DFT results

r²SCAN with HSE06 band edges run on RbSmO2 (space group R-3m), Mg on Sm's site (remark: further charges may be stable; 4f levels left out) finished: transition level above valence band (0/-1) = 1.27 eV, transition level below conduction band (0/-1) = 3.66 eV